{"compound": "K3NaMoWO8", "space_group": "#156", "method": "r2SCAN", "remark": "doubtful: the cell and its end members may not have kept one structure", "E_mix (ref. K3NaMo2O8 and K3NaW2O8, both P-3m1) [meV/atom]": 0.065}